With PET-OMat-S (machine-learned potential), we obtain for CdMgSe2 (space group P3m1) a ΔE_f of -0.94 eV/atom. With PBE, we obtain for HfMo2N3 (space group C2/m, #12) (C2/m order with 50% unlike pairs) a density of states N(E) averaged over approximately E_F ± 0.4 eV of 0.310 states/eV per atom and a total energy with respect to the C2/m configuration with 33% unlike-atom pairs of -34.73 meV/atom. With r2SCAN, we obtain for KAgO (space group I4/mmm, #139) (+3% shear strain between [110] and [001]) (remark: doubtful) a harmonic mean of the directional hole effective masses of 3.249 m₀. With r2SCAN, we obtain for LuScF6 (space group P-3m1, #164) a theoretical E_g (direct) of 6.214 eV. With PW91, we obtain for Ti3Zn (space group Pm-3m, #221) a density of states N(E) averaged over approximately E_F ± 0.2 eV of 1.140 states/eV per atom. With LDA, we obtain for HfSnSi2O8 (space group I-4m2, #119) a harmonic mean of the directional hole effective masses of 2.022 m₀. With PBEsol, we obtain for InCuH2O2 (space group C2, #5) (at 8 GPa) an average volume per atom of 9.7 A^3/atom. With r²SCAN+D3(BJ)-ATM, we obtain for Al3P2As (space group Imm2, #44) (on the lattice of Ga3P2As) a total (electronic + ionic) dielectric constant of 9.6. With PBE, we obtain for NaLiSn4As4 (space group P2/m) (-0.8% biaxial strain in the (001) plane) a density of states N(E) averaged over approximately E_F ± 0.2 eV of 0.315 states/eV per atom, a strain energy per atom of 0.908 meV/atom and a mean in-plane normal stress in the tension-positive convention of -0.756 GPa. Calculations on ZrWO4 (space group P2/c, #13) with r2SCAN yield a theoretical bandgap of 0.00 eV. With RPBE, we obtain for InSc2BN4 (space group Cm, #8) a harmonic mean of the directional hole effective masses of 1.196 m₀. With PBE+D3(BJ), we obtain for W2SSe3 (space group Pmn21, #31) (-2.25% biaxial strain in the (001) plane, other dimensions held) (remark: doubtful) a total (electronic + ionic) dielectric constant of 13.2.